Calculated properties

We ran r2SCAN on tantalum germanide (TaGe$_{2}$) (#139) and found that its real part of the dielectric function at 633 nm is 5.9 and its ε$_{2}$ at 633 nm is 24.
We ran r2SCAN on calcium copper phosphide (CaCu$_{5}$P$_{2}$) (#71) and found that its shortest Cu–P bond length is 2.26 Å and its shortest Ca–P bond length is 2.91 Å.
We ran r2SCAN on the Mg-Ga-Al compound Mg$_{2}$GaAl (#12) and found that its rigidity modulus is 32.3 GPa, its Young's modulus E is 81.4 GPa, its Poisson's coefficient ν is 0.26, its density is 3.23 g/cm³, its bulk modulus is 56.5 GPa and its universal anisotropy index A^U is 0.07.
We ran r2SCAN+rVV10 shifted to the HSE06 gap on C$_{4}$H$_{10}$INO (#14) and found that its long-wavelength refractive index is 1.71, its high-frequency dielectric constant is 2.91, its real refractive index (589 nm) is 1.73, its birefringence Δn at long wavelengths is 0.039, its optical birefringence at 589 nm is 0.043 and its Abbe number (ν$_{d}$) is 37.
We ran r2SCAN+rVV10 on C$_{8}$H$_{6}$ClFO$_{3}$ (#4) and found that its mean C Bader volume is 9.3 Å³, its mean H Bader volume is 4.7 Å³, its mean O Bader volume is 16.7 Å³, its mean Cl Bader volume is 29.9 Å³ and its mean F Bader volume is 16.0 Å³.
We ran r2SCAN on the Hf-Au-Zn compound Hf$_{4}$AuZn$_{3}$ (#25) and found that its Drude plasma frequency is 3.87 eV, its Fermi-surface rms average of v$_{F}$ is 3.92 ×10⁵ m/s, its figure of merit ρ$_{0λ}$ is 13.4 ×10⁻¹⁶ Ω m², its smallest intraband plasma frequency is 2.11 eV, its largest intraband plasma frequency is 4.81 eV and its resistivity × MFP along the best axis is 9.42 ×10⁻¹⁶ Ω m².
When strontium tin tungsten oxide (SrSnWO$_{6}$) (#163) is calculated with r2SCAN, the rigidity modulus is 42.8 GPa, the Young's modulus E is 112 GPa, the Poisson's coefficient ν is 0.31, the density is 6.19 g/cm³, the bulk modulus is 84.0 GPa and the universal anisotropy index A^U is 1.4.
When Ni$_{3}$Fe$_{2}$TiP$_{6}$O$_{24}$ (#146) is calculated with HSE06, the calculated band gap is 0.00 eV.
We ran r2SCAN+rVV10 on cesium holmium cadmium telluride (CsHoCdTe$_{3}$) (#63) and found that its electron effective mass for density of states calculations is 0.83 m₀, its effective DOS N$_{c}$ (T = 300 K) is 1.9e+19 cm^-3, its energy difference between the first and second conduction bands is 0.18 eV, its hole mass is 0.49 m₀, its effective hole mass for density of states calculations is 0.73 m₀ and its valence-band effective DOS at room temperature is 1.6e+19 cm^-3.
We ran r2SCAN on yttrium tantalum nitride (Y$_{3}$TaN$_{4}$) (#65) and found that its calculated band gap is 0.00 eV.
When lanthanum silver oxide (LaAgO$_{2}$) (#194) is calculated with r2SCAN, the V$_{zz}$(O) is 7.11 ×10²¹ V/m², the EFG asymmetry parameter η at the O site is 0.00, the absolute value of eQV_zz/h at the oxygen nucleus is 4.40 MHz and the highest ν$_{NQR}$(O) is 1.32 MHz.
We ran r2SCAN on the Mg-Al compound Mg$_{4}$Al$_{5}$ (#194) and found that its closest Al–Al contact distance is 2.59 Å and its shortest Mg–Al bond length is 2.82 Å.